First-principles data

HSE06 gives a C vacancy near the interface of nitrided SiO2 on the polar faces of 4H-SiC (3.8 Å into the 4H-SiC from interface 1, the Si face, (0001), of 4H-SiC against nitrided SiO2, at a site bonded to 4 Si) (remark: one site in one model; this method missed its lab check) a +2/+1 trap level above the valence band edge of 4H-SiC of 1.45 eV, a +2/+1 transition level below the CBM of 4H-SiC of 1.69 eV, an ε(+2/+1) − E_VBM, a-SiO2 of 3.96 eV, a CTL (+2/+1) depth below the a-SiO2 CBM of 3.51 eV, a +1/0 trap level above the valence band edge of 4H-SiC of 1.58 eV and a +1/0 transition level below the CBM of 4H-SiC of 1.55 eV.
HISS predicts that interstitial C near the interface of Al2O3 on 4H-SiC(0001) (4.4 Å into the amorphous Al2O3 from interface 2, the C face, (000-1), of 4H-SiC against Al2O3, bonded to 1 Al + 2 O at charge +2, bonded to 3 Al + 1 O at charge -2) (remark: one site in one model; includes a wider rearrangement of the stack; the defect moves or rebonds away from this site; the same calculation in HSE06 missed its lab check) has a -1/-2 trap level above the valence band edge of 4H-SiC of 2.84 eV.